First-principles data

According to r2SCAN, tetragonal InZn2Y3 in P4/mmm has an avg. Bader vol. (Y) of 17.9 Å3, an avg. Bader vol. (Zn) of 27.5 Å3 and an avg. Bader vol. (In) of 34.6 Å3.
At the HSE06 level, tetragonal TaCrPdO6 in P4_2nm shows a theoretical minimum direct band gap of 1.98 eV and a theoretical E_gap with SO coupling of 1.87 eV.
At the r2SCAN+SOC level, monoclinic IrV2Ge in P2_1/m shows a magneto-crystalline anisotropy energy density K_MCA of 1.93 MJ/m³ and a magnetocrystalline anisotropy (MCA) of 0.33 meV per magnetic atom.
According to r2SCAN+U, cubic TaCrRa2O6 in Fm-3m has an electric field gradient V_zz at Ta of -0.046 ×10²¹ V/m², a quadrupole asymmetry parameter for tantalum of 0.00, a Ta quadrupolar coupling magnitude of 3.51 MHz, a highest zero-field quadrupole resonance frequency of the Ta nuclei of 0.751 MHz, an electric field gradient V_zz at O of 5.25 ×10²¹ V/m² and a quadrupole asymmetry parameter for oxygen of 0.01.
At the r2SCAN level, tetragonal AlAu2Cu2MgSc2 in P-4m2 shows a theoretical E_gap with SO coupling of 0.00 eV.
According to r2SCAN, tetragonal ZnHfSc2 in P4/mmm has a shortest Sc–Zn distance of 2.91 Å and a shortest Sc–Hf distance of 3.19 Å.
According to r2SCAN+rVV10, K4Au2IBr in P2/m has a volume per atom of 37.4 Å³/atom.
At the r2SCAN level, tetragonal CaSrOTe in P4/nmm shows an electric field gradient V_zz at Sr of -5.12 ×10²¹ V/m², a quadrupole asymmetry parameter for strontium of 0.00, a Sr quadrupolar coupling magnitude of 37.8 MHz, a highest zero-field quadrupole resonance frequency of the Sr nuclei of 6.29 MHz, an electric field gradient V_zz at Ca of 5.84 ×10²¹ V/m² and a quadrupole asymmetry parameter for calcium of 0.00.
According to r2SCAN, tetragonal MgCuO2 in I4_1/amd has a shortest Cu–O distance of 1.97 Å and a shortest Mg–O distance of 2.08 Å.
At the r2SCAN level, monoclinic CeAsO4Br in C2/m shows an average Bader charge of Ce of 2.45 e, an average Bader charge of As of 2.88 e, an average Bader charge of O of -1.21 e and an average Bader charge of Br of -0.51 e.
At the r2SCAN level, orthorhombic In6AgMg5 in Immm shows a second-order elastic constant C11 of 85.1 GPa, a second-order elastic constant C12 of 33.8 GPa, a second-order elastic constant C13 of 32.3 GPa, a second-order elastic constant C22 of 85.9 GPa, a second-order elastic constant C23 of 34.3 GPa and a second-order elastic constant C33 of 84.7 GPa.
At the r2SCAN level, rhombohedral Ir9YLa2 in R-3m shows a density of electronic states at ε_F of 0.80 per eV per atom.
According to r2SCAN+rVV10, AlS in C2/m has a formation energy per atom of -0.97 eV/atom.
At the r2SCAN level, K3CdF6 in P21/c shows a cadmium 4d density of states at the Fermi energy per eV per cadmium atom of 1.76 and a fluorine 2p density of states at the Fermi energy per eV per fluorine atom of 1.27.
According to r2SCAN, TiGeAs in P4/nmm has an avg. Bader vol. (Ti) of 10.2 Å3, an avg. Bader vol. (Ge) of 17.7 Å3 and an avg. Bader vol. (As) of 21.9 Å3.
At the r2SCAN+rVV10 level, monoclinic Sc3Cu2CsTe6 in C2/m shows an avg. Bader vol. (Cs) of 39.2 Å3, an avg. Bader vol. (Cu) of 15.1 Å3, an avg. Bader vol. (Sc) of 11.6 Å3 and an avg. Bader vol. (Te) of 40.6 Å3.